Simulation summary

| crystal | space group | case | method | result |
|---|---|---|---|---|
| Ge2 Sb1 Ta1 | #160 | biaxially strained by +3% in the (0001) plane | r2SCAN+rVV10 | density of states within about 0.2 eV of the Fermi level 0.512 states/eV per atom; mean Fermi velocity 3.516 10⁵ m/s; energy relative to the unstrained cell 15.26 meV/atom; mean in-plane stress, positive in tension 3.750 GPa |
| Cs2CuGaCl6 | P-3m1 | - | GGA-PBEsol | calculated smallest direct gap 0.813 eV |
| N4 P1 Sc4 Ti1 | #8 | biaxially strained by -4.5% in the (100) plane | GGA-PBEsol | lattice constant a 10.92 Å; lattice constant b 3.040 Å; lattice constant c 7.765 Å; density 4.620 g/cm³; mean distance to the nearest neighbour 2.156 Å; shortest distance from Sc to its first shell of neighbours 2.095 Å |
| Ca1 Mg1 O8 Pt6 | #200 | biaxially strained by +2% in the (110) plane | MACE-MPA-0 (machine-learned potential) | volume 12 Å³ per atom |